DFT-PBEsol gives the (100) surface of YRu2Si2 (space group I4/mmm) (8.3 Å film) a calculated bandgap energy of 0.00 eV.
DFT-PBEsol predicts that the (11-20) surface of Ta2Nb2C3 (space group R3m) (6.2 Å film) has an electronic density of states near the Fermi level (within about 0.2 eV) of 0.715 states/eV per atom.
DFT-PBE predicts that a sheet of GeBiSbTe4 (space group R3m) (1 layer) (remark: doubtful) has an IP of 5.08 eV.
PET-OMat-S (machine-learned potential) predicts that rhombohedral LiCuHBr (space group #160) has an atomic volume of 16.9 Å³/atom.